{"formula": "fluorite-type LuH2", "sg": "Fm-3m", "case": "neutral C(i), 24-atom cell, H-rich", "xc": "optB88-vdW", "formation enthalpy [eV]": 1.32}
{"formula": "MgZnGe2Sb4", "sg": "I-4", "case": "neutral V(Ge) (site 2 of 2), 32-atom cell, from the pure elements", "xc": "DFT (PBEsol)", "remark": "doubtful", "formation enthalpy [eV]": 1.15}
{"formula": "rutile TiO2", "case": "neutral H(i), 24-atom cell, Ti-rich", "xc": "PET-OMAD-S (machine-learned potential)", "formation enthalpy [eV]": 0.10}
{"formula": "Sc3AlN4", "sg": "C2/m", "case": "neutral Sc(Al), 32-atom cell, from the pure elements", "xc": "AM05", "remark": "doubtful: it includes the strain energy of another functional's geometry", "formation enthalpy [eV]": -1.74}
{"formula": "MgCd2ZnO4", "sg": "Pm", "case": "neutral O(i), 32-atom cell, from the pure elements", "xc": "SevenNet-0 (machine-learned potential)", "formation enthalpy [eV]": 1.28}
{"formula": "YSc2Al3N6", "sg": "Cm", "case": "neutral V(N) (site 1 of 6), 24-atom cell, from the pure elements", "xc": "DFT (PBE)", "formation enthalpy [eV]": 3.50}
{"formula": "Al2Cu", "sg": "P-3m1", "case": "neutral Al vacancy, 27-atom cell, Cu-rich", "xc": "MACE-MPA-0 (machine-learned potential)", "formation enthalpy [eV]": 0.58}
{"formula": "SrMg4Ti", "sg": "P-6m2", "case": "neutral V(Sr), 36-atom cell, from the pure elements", "xc": "DFT (PBEsol)", "remark": "doubtful: it includes the strain energy of another functional's geometry", "formation enthalpy [eV]": 2.11}
{"formula": "Zr2Ir", "sg": "I4/mcm", "case": "neutral V(Zr), 24-atom cell, Zr-rich", "xc": "PET-MAD-S 1.6 (machine-learned potential)", "formation enthalpy [eV]": 2.48}
{"formula": "CdHgS2", "sg": "R3m", "case": "neutral F interstitial, 28-atom cell, from the pure elements", "xc": "DFT (r2SCAN)", "remark": "doubtful", "formation enthalpy [eV]": -1.66}
{"formula": "Fe3CoNi8", "sg": "Cmmm", "case": "neutral Co(Fe) (next to 2 Co and 10 Ni), 24-atom cell, from the pure elements", "xc": "MACE-MPA-0 (machine-learned potential)", "formation enthalpy [eV]": 0.39}
{"formula": "WMoO6", "sg": "P4mm", "case": "neutral Mo(W), 32-atom cell, from the pure elements", "xc": "DFT (r2SCAN)", "remark": "doubtful: it includes the strain energy of another functional's geometry", "formation enthalpy [eV]": 0.67}
{"formula": "K3NdP2O8", "sg": "P21/m", "case": "neutral V(O) (site 3 of 6), 28-atom cell, from the pure elements", "xc": "DFT (PBEsol)", "formation enthalpy [eV]": 4.62}
{"formula": "ReRu", "sg": "R-3m", "case": "neutral Re-on-Ru antisite, 32-atom cell, Re-rich", "xc": "DFT (PBEsol)", "formation enthalpy [eV]": 0.05}
{"formula": "LaNiSi", "sg": "I41md", "case": "neutral La interstitial, 30-atom cell, from the pure elements", "xc": "PET-OMat-S (machine-learned potential)", "formation enthalpy [eV]": 2.71}
{"formula": "Mo2S3Se", "sg": "Pmm2", "case": "neutral V(S) (site 2 of 3), 24-atom cell, from the pure elements", "xc": "TPSS", "remark": "doubtful: it includes the strain energy of another functional's geometry", "formation enthalpy [eV]": 2.90}